Cl diffusion in bulk fcc Ir by DFT (PBEsol) (remark: the same calculation in r2SCAN missed its lab check) => activation energy for diffusion (including any defect formation energy) 3.47 eV